trigonal N3TaTiZr (P3m1), W incorporated on the Ta sublattice (W_Ta), 1 in 4
functional: LDA
remark: doubtful: it includes the strain energy of another functional's geometry
substitution energy: 1.9 eV

hexagonal CdInSc6 (P-6m2), Ta incorporated on the Sc sublattice (Ta_Sc) (site 2 of 2), 1 in 18
functional: GGA-PBEsol
substitution energy: 0.9 eV